DFT-PBE run on K2PtC2 (P-3m1), +5.4% shear strain between [11-20] and [1-100] finished: energy relative to the unstrained structure = 2.473 meV per atom, shear stress = 0.597 GPa